DFT results

| Crystal | Space group | Case | Method | Remark | Result |
|---|---|---|---|---|---|
| (100)-oriented MgCd2S2Se surface | #44 | 10.4 Å thick layer | LDA | - | ionization energy 6.21 eV |
| Sc2InN3 | Pmmm | - | HSE06 | - | calculated widest gap near the Fermi level 1.775 eV; calculated gap between filled and empty levels 1.775 eV |
| Cr-Co compound CrCo3 | #139 | (100) face, 3.5 Å thick layer | HSE06 | - | magnetic moment 2.54 μB per atom |
| (010)-oriented Rb2H2Te surface | #15 | 5.9 Å thick layer | r²SCAN | - | electron affinity 0.73 eV |
| Nb4WGe3 (niobium tungsten germanide) | #140 | (101) face, 11.4 Å thick layer | r²SCAN | - | mean distance to the nearest neighbour 2.635 Å; distance between the film's outermost nuclei 10.00 Å; shortest distance between two atoms 2.540 Å |
| CuSiO3 (copper(II) metasilicate) | #51 | Si-site P (P_Si), 25% P substitution | LDA | not the ground state | net spin moment of the cell 3.001 μB; largest spin moment on one atom 0.500 μB |
| (110)-oriented HfZr2CN2 surface | #139 | 9.1 Å thick layer | r2SCAN+D3(BJ) | - | density of states within about 0.2 eV of the Fermi level 0.204 states/eV per atom |
| Cd3ZnS3Se | #38 | neutral S-on-Se antisite defect (S_Se), 32-atom supercell, elemental reference states | r²SCAN | - | formation energy -0.30 eV |
| YAgSeTe | #35 | - | r2SCAN0 | - | calculated widest gap near the Fermi level 2.349 eV; calculated gap between filled and empty levels 2.349 eV |
| Pd-Au-In compound PdAu2In6 | #71 | - | PBEsol | - | formation energy -0.31 eV per atom |
| MgZrTiO5 | C2/m | (001) surface, 10.2 Å film | PBEsol | - | electron affinity 3.80 eV |
| Sc-Ta-V-Ru compound ScTa2VRu4 | #123 | - | HSE06 | doubtful: it includes the strain energy of another functional's geometry | energy of mixing from ScV3Ru4 and ScTa3Ru4 in the P4/mmm structure -137.9 meV/atom |